{"formula": "GaIn2N4Sc", "sg": "No. 65", "case": "under biaxial strain of +2.4% in the (001) plane", "xc": "DFT (PBE)", "remark": "doubtful: the gap is so narrow that the bands may be inverted", "hole conductivity effective mass (directional harmonic mean) [m0]": 0.468}
{"formula": "HfZrO4", "sg": "Pc", "xc": "GLLB-SC", "hole conductivity effective mass (directional harmonic mean) [m0]": 2.510}